Calculated properties

Experimentally, MnO2 (P42/mnm) has a formation enthalpy of -520.9 kJ/mol (pyrolusite, 298 K). r2SCAN+rVV10 predicts that beta-MnO2 [P42/mnm, No. 136] has a formation energy of -2.08 eV per atom.
r²SCAN gives NaTaNb12O33 [Amm2, No. 38] a formation energy of -2.87 eV per atom.
r²SCAN predicts that Zr2CN [P4/nmm] has a formation energy of -1.51 eV per atom.
r²SCAN predicts that Ca3Zn3Sb4 [I-43d] has a formation energy of -0.70 eV per atom.